PBE0-D3(BJ) on r²SCAN+rVV10 geometries gives one Ne atom in TiSi2O6 in non-crystalline form (at one cell's bottleneck, in a ring of 3 Ti, 4 Si and 7 O atoms, centred 2.04 Å from the nearest atom of the undisturbed glass, closest contact Ne to O 2.32 Å) (remark: not checked against measurements; a learned potential made the glass) an activation energy for permeation, from the gas phase to the top of the easiest path through the glass of 0.48 eV and a bottleneck energy of the easiest diffusion path through the glass, relative to the most stable site of 0.58 eV. r²SCAN+rVV10 gives one Ar atom in amorphous GeSe (at one cell's bottleneck, in a ring of 10 Ge and 6 Se atoms, centred 2.32 Å from the nearest atom of the undisturbed glass, closest contact Ar to Se 2.97 Å) (remark: not checked against measurements; a learned potential made the glass; the top is approximate, as no saddle converged) an activation energy for permeation, from the gas phase to the top of the easiest path through the glass of 1.01 eV, a bottleneck energy of the easiest diffusion path through the glass, relative to the most stable site of 1.26 eV and a ZPE-corrected minus uncorrected permeation barrier of 0.02 eV. rev-vdW-DF2 on r²SCAN+rVV10 geometries gives one He atom in GeSe2 in non-crystalline form (at one supercell's bottleneck, with a closest He–Se contact of 2.72 Å and its centre 2.58 Å from the nearest atom of the empty host) (remark: not checked against measurements; a learned potential made the glass) an activation energy for permeation, from the gas phase to the top of the easiest path through the glass of 0.31 eV and a bottleneck energy of the easiest diffusion path through the glass, relative to the most stable site of 0.36 eV. rev-vdW-DF2 on r²SCAN+rVV10 geometries gives one Cl2 molecule in amorphous SiO2 with one OH group to six Si (modelled as Si36O75H6) (at one cell's bottleneck, in a ring of 8 Si and 8 O atoms, centred 0.69 Å from the nearest atom of the undisturbed glass, closest contact Cl to H 2.17 Å) (remark: not checked against measurements; the glass is a bond-switching model; a lower path may be missing) an activation energy for permeation, from the gas phase to the top of the easiest path through the glass of 2.21 eV and a bottleneck energy of the easiest diffusion path through the glass, relative to the most stable site of 2.70 eV.